Computed values

bcc K, (111) surface plane, 7.6 Å film
functional: DFT-PBE
surface energy: 0.1 J/m2
expt.: K (bcc, Im-3m): mean surface energy = 0.149 J/m²

pyrite-type PdSe$_{2}$, V$_{Pd}$[0] defect, 24-atom cell
functional: WC
density of states within about 0.4 eV of the Fermi level: 0.575 states/eV per atom

TaWS$_{3}$Te [P3m1, no. 156], Cl$_{S}$ defect (site 3 of 3), 16.7% Cl
functional: rev-vdW-DF2
remark: doubtful
density of states within about 0.4 eV of the Fermi level: 0.218 states/eV per atom

Pb3SSeTe [P3m1], (11-20) surface, 4.3 Å film
functional: PET-OMAD-S (machine-learned potential)
surface energy: 0.3 J/m2

In$_{3}$PAs$_{2}$ [P3m1, no. 156], (11-20) surface plane, 4.3 Å film
functional: PET-OMAD-S (machine-learned potential)
surface energy: 0.5 J/m2

W$_{3}$MoSe$_{4}$Te$_{4}$ [P3m1, no. 156], V$_{Se}$[0] defect (site 1 of 4), 36-atom cell, from the pure elements
functional: rev-vdW-DF2
formation energy: 3.4 eV

Hf2TiSnS4Se4 [Cm]
functional: PBE+D3(BJ)
volume: 23 Å³/atom

SnGe$_{2}$O$_{6}$ [C2/c, no. 15], Bi$_{Sn}$ defect, 1 in 4
functional: RPBE
net spin moment of the cell: 1 μB
largest spin moment on one atom: 0.205 μB

ordered AgBr$_{0.5}$Cl$_{0.5}$ [P4/mmm, no. 123]
functional: GFN1-xTB (tight binding)
bulk modulus: 56 GPa

AgP$_{2}$ [P2$_{1}$/c, no. 14], (001) surface plane, 7.1 Å film
functional: DFT-PBEsol
ionization potential: 5.1 eV

Fe2P-type Pt2Ge [P-62m]
functional: MACE-MPA-0 (machine-learned potential)
volume: 16 Å³/atom

In$_{3}$Al$_{3}$Sb$_{2}$P$_{2}$As$_{2}$ [Cm, no. 8]
functional: DFT-PBEsol
density: 4.647 g/cm³
mean distance to the nearest neighbour: 2.497 Å
lattice constant a: 15.72 Å
lattice constant b: 4.189 Å
lattice constant c: 9.943 Å
β of the conventional cell: 105.9 °

Ga3P2As [Cmc21], (110) surface, 3.8 Å film
functional: DFT-PBE
electron affinity: 3.6 eV

HfZrN2 [P-6m2], (11-20) surface, 9.4 Å film
functional: DFT-PBEsol
density of states within about 0.2 eV of the Fermi level: 0.512 states/eV per atom

ordered Sn$_{0.25}$Ge$_{0.75}$ [R3m, no. 160], (11-20) surface plane, 4.2 Å film, hydrogen-capped
functional: DFT-PBEsol
ionization potential: 4.9 eV

InGa2N3 [P3m1], Zn substituting for Ga (site 3 of 4), 1 in 12
functional: DFT-PBEsol
lattice constant a: 3.292 Å
lattice constant c: 16.26 Å
mean distance from the doped site to its 4 nearest neighbours: 2.051 Å
change in volume per atom: 0.191 %

Pd$_{6}$GeSi$_{2}$ [P31m, no. 157], V$_{Pd}$[0] defect (11-fold site), 27-atom cell, from the pure elements
functional: LAK
remark: doubtful: it includes the strain energy of another functional's geometry
formation energy: 1.2 eV

Nb$_{2}$MoN$_{3}$ [P-6m2, no. 187]
functional: DFT-PBE
remark: doubtful
density of states within about 0.4 eV of the Fermi level: 0.315 states/eV per atom

GeSi$_{6}$ [P1, no. 1], Sb$_{Ge}$ defect (site 1 of 2), 1 in 4
functional: DFT-PBEsol
theoretical widest gap near the Fermi level: 0.392 eV
theoretical gap between filled and empty levels: 0.000 eV

GeSnSSe [R3m, no. 160], (11-20) surface plane, 6.0 Å film
functional: DFT (LDA)
ionization potential: 5.2 eV

InAlSbBi [R3m, no. 160]
functional: PBE+D3(BJ)
volume: 34 Å³/atom

MgCd2ZnO4 [P3m1], neutral O vacancy (next to 1 Cd and 3 Mg), 32-atom cell
functional: DFT-PBEsol
mean outward shift of the defect site's first shell of neighbours: -0.032 Å
largest shift of a host atom: 0.378 Å

Hg$_{3}$AsSe$_{3}$SI [P6$_{3}$mc, no. 186], 2D slab, 2 layers
functional: PET-OMat-S+D3(BJ) (machine-learned potential)
cleavage energy: 0.4 J/m2

NaCl-type TlBr, (001) surface plane, 10.2 Å film
functional: PBE0@PBE
electron affinity: 2.4 eV

1T-SnSe2 [P-3m1], sheet, 3 layers
functional: HSEsol
theoretical band gap: 1.2 eV
expt.: SnSe2 (P-3m1): band gap = 1.03 eV (n-type)

alpha-cristobalite SiO$_{2}$, (001) surface plane, 7.0 Å film
functional: DFT-HSE06
electron affinity: 4.1 eV
expt.: SiO2 (amorphous): electron affinity = 0.9 eV (298 K)

H$_{12}$CrN$_{4}$Cl$_{2}$I [C2/m, no. 12], V$_{Cl}$[0] defect, 40-atom cell
functional: DFT-PBEsol
net spin moment of the cell: 6.999 μB
largest spin moment on one atom: 3.515 μB

Ti$_{2}$Te$_{2}$P [R-3m, no. 166], 2D slab, 2 layers
functional: DFT (LDA)
density of states within about 0.2 eV of the Fermi level: 0.499 states/eV per atom

SrCaW$_{2}$O$_{8}$ [I-4, no. 82], vanadium-for-W substitution (site 1 of 2), 1 in 4
functional: DFT-HSE06
theoretical widest gap near the Fermi level: 3.743 eV
theoretical gap between filled and empty levels: 0.741 eV
net spin moment of the cell: 1 μB
largest spin moment on one atom: 0.254 μB

D022 VNi$_{3}$, (100) surface plane, 3.5 Å film
functional: DFT-PBEsol
density of states within about 0.2 eV of the Fermi level: 1.546 states/eV per atom

W2MoSi3Ge3 [C2]
functional: DFT-PBE
energy of mixing from W2MoSi6 and W2MoGe6 in the C222 structure: 34.58 meV/atom

L12 AuAg$_{3}$, (111) surface plane, 9.6 Å film
functional: DFT-PBE
work function: 4.6 eV